Calculated properties

Formula; Space group; Functional; Mean atomic volume [Å3/atom]
BeSb2Si; Amm2; r2SCAN meta-GGA; 24.7